tetragonal SrPt4Ga2 (P4_2/mnm), (001)-oriented surface, d_slab = 4.0 Å by PBEsol → DOS within ~0.2 eV of E_F 0.619 states/eV per atom
trigonal Sn4AsTe7 (P-3m1), substitutional P impurity at the Te site (PTe) (site 4 of 4), substituted fraction x = 1/21 by r²SCAN+rVV10 → ΔE_sub 0.70 eV
monoclinic Ir4Co8NiPt (C2) by PET-OMat-S (machine-learned potential) → isotropic shear modulus μ (Hill approximation) 115.6 GPa, Young's modulus E in the Hill approximation 276.1 GPa, maximum phonon frequency at Γ (simulation cell) 252.7 cm^-1, E_mix (ref. Ir2Co4Pt and Ir2Co4Ni, both Imm2) -3.299 meV per atom, Poisson's ratio (Hill) 0.194, polycrystalline longitudinal sound velocity 4.590 km/s
tetragonal Ti5In11 (P4mm), substitutional Ge impurity at the In site (GeIn) (site 6 of 7), substituted fraction x = 1/22 by OFR2 (remark: doubtful: it includes the strain energy of another functional's geometry) → ΔE_sub 0.02 eV
rhombohedral ordered In0.25Ga0.75P0.75As0.25 (R3m), (11-20)-oriented surface, d_slab = 4.0 Å by r²SCAN+D4 → ionization energy 5.69 eV
trigonal Mg3Hg2ZnTe6 (P3m1), substitutional As impurity at the Te site (AsTe) (next to 4 Hg), substituted fraction x = 1/18 by PBE0 (remark: doubtful: the k-mesh, or the interpolation on it, may be too coarse) → calculated maximum gap around the Fermi energy 0.832 eV
tetragonal FePtPdCu (I-4m2), neutral Pd vacancy (VPd), 32-atom host supercell by PBEsol+DMFT → largest long-lived d-shell local moment in the paramagnetic state 2.941 μ_B, largest instantaneous d-shell magnetic moment 3.065 μ_B
Pd5S2 (C2/c), (001) surface, 13.4 Å film by r2SCAN → DOS within ~0.2 eV of E_F 0.437 states/eV per atom
orthorhombic Bi2SSe2 (Pnma), (001)-oriented surface, d_slab = 11.5 Å by PBEsol → EA 4.19 eV
AgMnSe2 (P-3m1), neutral Se vacancy, 36-atom cell by r²SCAN+rVV10 → DOS within ~0.4 eV of E_F 0.363 states/eV per atom, spin polarization near E_F 78.58 %, total magnetic moment per cell 36.19 μ_B, maximum spin magnetic moment on a single atom 4.238 μ_B
trigonal HfMoN (P3m1), neutral Hf vacancy (VHf), 27-atom host supercell by SCAN+rVV10 → DOS within ~0.4 eV of E_F 0.454 states/eV per atom
tetragonal La2ScZn (P4mm), (110)-oriented surface, d_slab = 10.0 Å by PBEsol → surface formation energy 0.94 J/m2